First-principles data

compound & space group & theory & electronic DOS in a window of about ±0.2 eV centered on the Fermi energy [states/eV per atom] \\
\hline
LiAuPbN2 & P-4m2 & r²SCAN & 0.186 \\